Simulation summary

| Formula | Space group | Case | Functional | Remark | Result |
|---|---|---|---|---|---|
| Sb3Te2Se2 | #12 | - | HISS | - | average DOS within approximately ±0.4 eV of the Fermi level 0.271 states/eV per atom |
| SnZn2Pt9 | #123 | - | DFT-r2SCAN | - | average DOS within approximately ±0.4 eV of the Fermi level 0.670 states/eV per atom |
| Mo3Cs2As3 | #187 | Pb_As center (site 2 of 2), site fraction 1/12 | HSE12s | - | average DOS within approximately ±0.4 eV of the Fermi level 0.370 states/eV per atom |
| AlGa3Ir4Ca2 | #115 | - | DFT-HSE06 | - | average DOS within approximately ±0.4 eV of the Fermi level 0.296 states/eV per atom |
| La2PtSe | R-3m | S substituting for Se, 1 in 7 | HSEsol | - | average DOS within approximately ±0.4 eV of the Fermi level 0.558 states/eV per atom |
| InZn15 | #187 | - | r2SCAN+SOC | - | average DOS within approximately ±0.4 eV of the Fermi level 0.195 states/eV per atom |
| GaPd4La | #65 | Sn_Ga center, Sn doping level: 12.5% | DFT (LDA) | - | average DOS within approximately ±0.4 eV of the Fermi level 0.384 states/eV per atom |
| Al4In2N3P3 | #1 | Cd_In center (site 1 of 2), site fraction 1/4 | DFT-HSE06 | - | average DOS within approximately ±0.4 eV of the Fermi level 0.096 states/eV per atom |
| 6R-TaS2 | R3m | - | r2SCAN-L | doubtful: a reported test of magnetic order or of stability may not show what is said of it | average DOS within approximately ±0.4 eV of the Fermi level 0.530 states/eV per atom |
| RuNb3 | #123 | V_Ru^{0} center, supercell of 32 atoms | DFT-PBEsol | - | average DOS within approximately ±0.4 eV of the Fermi level 0.711 states/eV per atom |
| CoCrHf | #38 | V_Hf^{0} center (next to 5 Co, 7 Cr and 4 Hf), supercell of 36 atoms | TM | - | average DOS within approximately ±0.4 eV of the Fermi level 1.120 states/eV per atom |
| double perovskite ReCa3O6 | - | Nb_Re center, site fraction 1/4 | DFT-PBEsol | - | average DOS within approximately ±0.4 eV of the Fermi level 0.371 states/eV per atom; spin polarization near EF 34.72 %; total magnetic moment per cell 1.906 μB; max. atomic spin moment ms 0.324 μB |
| ScTiRh | P4/nmm | Ir substituting for Rh, 1 in 8 | r2SCAN+rVV10 | - | average DOS within approximately ±0.4 eV of the Fermi level 0.835 states/eV per atom |
| Ga2Mn2YC | #123 | V_C^{0} center, supercell of 24 atoms | DFT-PBEsol | - | average DOS within approximately ±0.4 eV of the Fermi level 0.614 states/eV per atom; spin polarization near EF -28.88 %; total magnetic moment per cell 9.902 μB; max. atomic spin moment ms 1.302 μB |
| SrLaPt2P2 | P63/mmc | - | rev-vdW-DF2 | - | average DOS within approximately ±0.4 eV of the Fermi level 0.366 states/eV per atom |
| AuYLaSi3 | #69 | Ca_La center, site fraction 1/4 | WC | - | average DOS within approximately ±0.4 eV of the Fermi level 0.359 states/eV per atom |